Calculated properties

Crystal	Space group	System	Functional	Remark	Density of electronic states g(E) within roughly 0.4 eV on either side of the Fermi level [states/eV per atom]
rhombohedral BaPtZnGa	R3m, #160	neutral Ba monovacancy, 32-atom cell	PBEsol	doubtful	0.455